FE Hf0.5Zr0.5O2(001) (Pca2_1) between Si-terminated CoSi2(001) plates with no voltage across them, 12 cation planes thick, ordered alloy, fluorite-type CoSi2 strained to fit the film, abrupt single-domain model, polarization counted from cubic fluorite, at the interface that the polarization points away from by r2SCAN+rVV10 (remark: not checked against measurements; the electrode is strained by up to 5.1%) => interfacial O–Si contact density (O in the film, Si in the electrode) 7.6 per nm², closest O(film)···Si(electrode) contact 1.68 angstrom, average contact length d_avg from oxygen in the film to silicon in the electrode 1.68 angstrom, interfacial Zr–Si contact density (Zr in the film, Si in the electrode) 11.4 per nm², closest Zr(film)···Si(electrode) contact 3.16 angstrom, average contact length d_avg from zirconium in the film to silicon in the electrode 3.31 angstrom